Calculated properties

Compound, Space group, System, Theory, Remark, Result
reaction Pt(CO)2(PF3)(g) + e⁻ → Pt(CO)2⁻(g) + PF3(g), -, -, ωB97M-V//ωB97X-D3(BJ), not checked against measurements, thermochemical threshold at 0 K 0.23 eV
bare Co(0001), -, "surface Co atom (bonded to 9 Co, and to O and C of the adsorbate; 0.1 Å above the adsorbate-free surface's top heavy atom; one of 2 alike) beside the adsorbed product of the step Ru(dmbd)(CO)3 → Ru(dmbd)(CO)2* + CO* (dmbd = 2,3-dimethylbutadiene), coverage 1.19 per nm²", RPBE ΔSCF on r2SCAN+rVV10 geometries, "its lab check passed, but had no case like this; its calibration, in a metal, may not carry over; the product may have lower forms; about the mean of a spin-split line", "E_B(Co 2p3/2) (E_F = 0, calibrated to one experimental line) 778.20 eV"
gas-phase formation of SiH(CH2CH3)(CH3)2 and Zn(C2H5)(CH3) from SiH(CH3)3 and Zn(C2H5)2 via ligand exchange, -, -, PBE0-D3(BJ)//ωB97X-D3(BJ), not checked against measurements, 298 K activation enthalpy for the singlet channel measured from the separated-reactant asymptote 177.9 kJ/mol
a-Ga2O3, -, "Ga atom (bonded to 5 O; 3.59 Å from the defect) at an O vacancy holding one H (charge -1; as H on metal; the missing O was bonded to 3 Ga; nearest metals Ga at 1.6 Å, Ga at 1.9 Å, Ga at 2.4 Å, Ga at 3.2 Å and Ga at 3.5 Å)", HSE06 on r2SCAN geometries, "such values missed their lab check; a learned potential made the glass; metals trap two of the electrons, and in HSE06 such forms are almost never as stable as charge +1", C_Q(⁷¹Ga) -29.4 MHz
amorphous InGaZnO_x (In/Ga/Zn molar ratio 1/3/2), -, "O atom (bonded to 1 In and 2 Ga; 3.20 Å from the defect) at interstitial H (charge -1; as a hydroxyl; nearest metals Ga at 2.4 Å, Ga at 2.5 Å, Ga at 2.5 Å, Ga at 2.7 Å and In at 3.3 Å)", HSE06 on r2SCAN geometries, "such values missed their lab check; a learned potential made the glass; it may ionize in a larger cell; metals trap two of the electrons, and in HSE06 such forms are almost never as stable as charge +1", oxygen-17 quadrupolar coupling C_Q 6.09 MHz
a shorted capacitor of polar (Pca21) ZrO2 (001) between Ti(0001) electrodes, -, "8 cation planes thick, hcp Ti strained to fit the film, abrupt single-domain model, polarization counted from cubic fluorite", RPBE on r2SCAN+rVV10 geometries, the same calculation in r2SCAN+rVV10 missed its lab check; includes any change in the interface's bonding, electron barrier change ΔΦ_n upon polarization switching (away from the electrode minus toward it) 0.06 eV
Al/Sc-terminated Al3Sc(111) surface with adsorbed Al(N(CH3)2)2I, -, -, r2SCAN+rVV10//rev-vdW-DF2, "the same calculation in rev-vdW-DF2 missed its lab check on binding energies; some starts fell apart, so it may be short-lived", Gibbs free energy change on adsorption (harmonic) at 200 °C and 10 Pa -0.71 eV; Gibbs free energy change on adsorption (harmonic) at 300 °C and 10 Pa -0.39 eV; Gibbs free energy change on adsorption (harmonic) at 400 °C and 10 Pa -0.07 eV
CuLuSn, P6_3/mmc, after r2SCAN structural relaxation, PBEsol + Boltzmann transport with a constant mean free path, the same calculation in r2SCAN missed its lab check; the mean Hall coefficient's sign depends on the scattering that is assumed, "ordinary Hall effect (OHE) coefficient in a weak a-axis magnetic field at 295 K (negative for electrons) -0.365 ×10⁻¹⁰ m³/C; ordinary Hall coefficient R_0 in the low-field limit (T = 295 K, H ∥ c, negative for electrons) -0.791 ×10⁻¹⁰ m³/C; orientationally averaged weak-field ordinary Hall coefficient at 295 K -0.507 ×10⁻¹⁰ m³/C"
In3AlAs4, P-43m, "Ge on Al's site, an ordered alloy, with the pure elements as reservoirs", rev-vdW-DF2 with HSE06 band edges, not checked against measurements, ΔH_f (E_F = E_VBM + E_g/2) 1.09 eV; equilibrium charge state for a mid-gap Fermi level 1 e
amorphous In-Ga-Zn oxide (In:Ga:Zn = 1:1:2), -, "O atom (bonded to 1 Ga and 3 Zn at 1.92 to 2.02 Å), defect-free, quenched sample 3", HSE06 on r2SCAN geometries, such values missed their lab check; a learned potential made the glass, oxygen-17 quadrupolar coupling C_Q 0.99 MHz
"SiMe4 adsorbed on Si0.5Ge0.5(100)-(2×1), with one Cl on each dimer atom", -, "non-dissociative adsorption, θ = 0.82 nm⁻²", RPBE-D3//r2SCAN+rVV10, not checked against measurements; one random arrangement of the alloy, adsorption energy (negative if bound) -0.29 eV
"ZrO2:Mn (Pca2₁, 9.38% cation-site substitution, 4.69% of O sites vacant for charge balance)", -, "zero stress, one Zr29Mn3O61 SQS supercell, best unconstrained minimum-energy path found for switching 32 f.u.", HSE06 on r2SCAN+rVV10 geometries, a more distorted form of the stress-free polar phase is lower, calculated E_g (at the transition state) 3.2 eV
WSi2 (tungsten disilicide), I4/mmm, interstitial In diffusion, PBEsol on r2SCAN geometries, "not checked against measurements; a lower, disordered structure isn't counted", "migration barrier within the (001) plane 1.91 eV; upper bound on the barrier to 3D long-range migration, E_m 3.69 eV"
HfO2 (amorphous), -, "reaction Hf-O + HCl → Hf-Cl + H-O of one molecule with one Hf-O bond, arithmetic mean across 3 typical bonds", rev-vdW-DF2 on r2SCAN+rVV10 geometries, the same calculation in r2SCAN+rVV10 missed its lab check on reaction energies; a learned potential made the glass; the search is unsure in glasses with a metal; many such bonds gave no path; at some sites the attacked bond doesn't fully break; at some sites it includes a lasting rearrangement of the glass, product-state energy with the free molecule plus empty glass as the zero of energy (negative = more stable) 1.83 eV
chlorine-passivated Si(100)-2×1 surface with one chlorine atom on each dimer atom, -, "etch step Cl2(g) → Cl (on a further Si) + Cl (on a further Si), with the surface's Si-Si parted (the first reaction of Cl2 near the C-Si back bond of (*Si)2CCl2; once the site has reacted with 1 Cl2; C in place of the reacting Si atom), simulation box with 1.18 nm² in-plane area", transition-state theory on HSE06-D3(BJ)//r2SCAN+rVV10, r2SCAN+rVV10 missed its lab check on barriers; another bond may react more easily; includes the strain of a crowded layer, log10 of the reaction rate per free site in s⁻¹ from the gas phase at 1 Torr and 25 °C -8.4; log10 of the reaction rate per free site in s⁻¹ from the gas phase at 1 Torr and 250 °C -3.8; log10 of the reaction rate per free site in s⁻¹ from the gas phase at 1 Torr and 600 °C -1.2; log10(k/s⁻¹) for barrier crossing from the adsorbed state at 25 °C -2.7; log10(k/s⁻¹) for barrier crossing from the adsorbed state at 250 °C 3.3; log10(k/s⁻¹) for barrier crossing from the adsorbed state at 600 °C 6.5
V_O in a-In2O3, -, "O site coordinated to 4 In, mean of 13 sites", HSE06, a learned potential made the glass; not checked against measurements, "minimum activation energy for a single vacancy jump, charge state +2 0.54 eV"
"Al-substituted rutile TiO2 (16-f.u. supercell, 2 Al_Ti, 1 oxygen vacancy)", -, "(101) epilayer commensurately strained on RuO2, most stable atomic arrangement identified, sp. gr. P1", PBEsol, not checked against measurements; the rutile cell can't hold a distortion that may lower it; for one orientation of the dopants, "energy cost of straining the stress-free cell 11.5 meV per formula unit; average biaxial stress (+ tensile, − compressive) -3.9 GPa; in-plane strain ε_a imposed through the basal lattice constant (tensile > 0) -2.48 %; in-plane strain imposed via lattice parameter c (positive = tensile) 5.49 %"
the reaction cyclo[C(C)CCC(CC)CHCH]* → cyclo[C(C)CCC(C)CHCH]* + C* on Ru(10-15), -, -, harmonic transition-state theory on r2SCAN+rVV10//rev-vdW-DF2, the same calculation in rev-vdW-DF2 missed its lab check on barriers, log10 of the forward rate coefficient in s⁻¹ at 200 °C -5.1; log10 of the forward rate coefficient in s⁻¹ at 300 °C -1.9; log10 of the forward rate coefficient in s⁻¹ at 400 °C 0.3; base-10 logarithm of the per-site reverse rate constant in s⁻¹ at 300 °C and unit coverages -2.6
gas-phase reaction SiH2(NEt2)2 → SiH2(NHEt)(NEt2) + C2H4, -, -, transition-state theory on CCSD(T)//PBE0-D3(BJ), not checked against measurements, decadic logarithm of k∞ in s⁻¹ at a temperature of 200 °C -19.0; decadic logarithm of k∞ in s⁻¹ at a temperature of 300 °C -13.4; decadic logarithm of k∞ in s⁻¹ at a temperature of 400 °C -9.4
gas-phase dissociative electron attachment e⁻ + dmap → (CH3)2NCH2CHCH3 + O⁻, -, parent molecule: 1-dimethylamino-2-propoxyl radical, PBE0-D3(BJ)//ωB97X-D3(BJ), not checked against measurements, thermochemical threshold at 0 K 2.71 eV
ordered Hf0.5Zr0.5O2, Pc, "substitutional Mn on the Hf site, net magnetization 4 μB (q = -1), 5 μB (q = -2)", r2SCAN + one-dimensional multiphonon theory with HSE06 coupling, "from an extrapolated curve; such values missed their lab check badly, and real capture can be far faster", "direct nonradiative multiphonon electron capture cross section at T = 300 K, initial charge state -1 8e-19 cm²"
clean TiO2-terminated (001) surface of tetragonal SrTiO3, -, "etch step *OH + *OH → *O + H2O(g) (H2O forming from OH and a neighbouring OH; once the site has reacted with 2 HF), periodic surface cell, 1.21 nm² in area", transition-state theory on ωB97M-V//r2SCAN+rVV10, not checked against measurements; the initial surface may have a lower form; the products lie above the transition state, decimal logarithm of the rate constant for surmounting the barrier (s⁻¹) at T = 25 °C -3.2; decimal logarithm of the rate constant for surmounting the barrier (s⁻¹) at T = 250 °C 3.7; decimal logarithm of the rate constant for surmounting the barrier (s⁻¹) at T = 600 °C 7.3
amorphous indium gallium oxide with an atomic In:Ga ratio of 1:5, -, "Ga atom (bonded to 4 O at 1.84 to 1.87 Å), no defects, quench #1", r2SCAN with semicore states, such values missed their lab check; a learned potential made the glass, C_Q(⁷¹Ga) -20.3 MHz
the reaction CHNH* → CNH* + H* on Ni-terminated δ-Ni2Si(100) (axes b < a < c), -, -, r2SCAN+rVV10//rev-vdW-DF2, the same calculation in rev-vdW-DF2 missed its lab check, energy barrier for the surface reaction from the adsorbed initial state 1.05 eV
"clean, distorted cubic TaN(100) surface", -, "O atom (bonded to H and C, and to Ta of the surface) of intact adsorbed MeOH, adsorbed at an areal density of 0.65/nm²", PBEsol ΔSCF on r2SCAN+rVV10 geometries, "its lab check passed, but had no case like this; the thin slab distorts; the surface is metastable, as it has a lower form; the slab is probably too thin, so it may be 0.4 eV off", "E_B(O 1s) (E_F = 0, calibrated to one experimental line) 534.50 eV"
gas-phase dissociative ionization e⁻ + Si(O)HMe → Si(O)H + CH3⁺ + 2 e⁻, -, -, CCSD(T)//ωB97X-D3(BJ), not checked against measurements, thermochemical threshold at 0 K 13.38 eV
CCCCC(a) → CCC(a) + C2(a) at the Al-terminated Al3Ti(110) surface, -, -, harmonic transition-state theory on RPBE//rev-vdW-DF2, -, log10 of the forward rate coefficient in s⁻¹ at 200 °C 2.6; log10 of the forward rate coefficient in s⁻¹ at 300 °C 4.5; log10 of the forward rate coefficient in s⁻¹ at 400 °C 5.9; base-10 logarithm of the per-site reverse rate constant in s⁻¹ at 300 °C and unit coverages -3.1
Ba4Hf3O10 in the Ruddlesden-Popper structure, -, "I4/mmm, cell relaxed at zero pressure", r2SCAN+rVV10, not checked against measurements, average bond length d_av of Ba 2.900 angstrom; minimum Ba bond distance d_min 2.639 angstrom; effective coordination number (ECoN) of Ba 10.3; largest deviation of Ba from its ideal lattice site 0.06 angstrom; average bond length d_av of Hf 2.083 angstrom; minimum Hf bond distance d_min 2.075 angstrom
bare Cu(111), -, "HfI4 adsorbed on a full inhibitor layer of pyridine (bound by pyridine → C5H4N* + ½ H2; 4.7 per nm²), 1.48 nm² cell", r2SCAN+rVV10, -, "shortest I–H distance between the molecule and an inhibitor (I in the molecule, H in the inhibitor) 3.23 angstrom; z-position of the precursor Hf relative to the top heavy atom of the undisturbed layer 4.1 angstrom; net QTAIM (Bader) charge of the adsorbed species -0.25 e"
SiH2I(a) → SiHI(a) + H(a) on the Si-terminated (111) face of NiSi2, -, -, rev-vdW-DF2, not checked against measurements, "reaction energy relative to isolated adsorbed species, without coadsorbate interactions 0.10 eV"
the reaction CH3CH2CH2* → CH3CHCH2* + H* on Si-terminated hexagonal MoSi2(10-11), -, -, RPBE//rev-vdW-DF2, not checked against measurements, "reaction energy relative to isolated adsorbed species, without coadsorbate interactions -0.05 eV"
cubic indium phosphide, F-43m, "substitutional F on the P site, charge state +2, off-center F, free-carrier scattering neglected, defect concentration 1×10²⁰ cm⁻³", r2SCAN + T-matrix and Boltzmann transport, "this method missed its lab check on dopants that give free carriers; rough, as a distortion around the defect is nearly unstable", average phonon-defect scattering rate at 0.5 THz due to the mass difference only 0.00054 ns⁻¹; average phonon-defect scattering rate at 1 THz due to the mass difference only 0.011 ns⁻¹; average phonon-defect scattering rate at 1.5 THz due to the mass difference only 0.091 ns⁻¹; average phonon-defect scattering rate at 2 THz due to the mass difference only 0.47 ns⁻¹; average phonon-defect scattering rate at 3 THz due to the mass difference only 0.35 ns⁻¹